Simulation summary

Calculations on rock-salt hafnium nitride (+3.6% shear strain between [110] and [001]) with r²SCAN yield a mean distance to the nearest neighbour of 2.263 Å, a shortest distance from Hf to its first shell of neighbours of 2.263 Å and a longest distance from Hf to its first shell of neighbours of 2.263 Å.
With GGA-PBEsol, we obtain for Cs1 Nd1 Se2 (space group R-3m) (on the lattice of CsNdS2) a mean distance to the nearest neighbour of 2.995 Å and a mean distance from the Se site to its 3 nearest neighbours of 2.859 Å.
Calculations on Pd5Ag3 (space group Cmmm) (+1.6% uniaxial strain along [010], other dimensions held) with r²SCAN yield a mean distance to the nearest neighbour of 2.787 Å, a shortest distance from Ag to its first shell of neighbours of 2.782 Å and a longest distance from Ag to its first shell of neighbours of 2.872 Å.
Calculations on β-magnesium pyrovanadate (-3% biaxial strain in the (010) plane, other dimensions held) with r²SCAN yield a mean distance to the nearest neighbour of 1.747 Å, a shortest distance from O to its first shell of neighbours of 1.631 Å and a longest distance from O to its first shell of neighbours of 1.805 Å.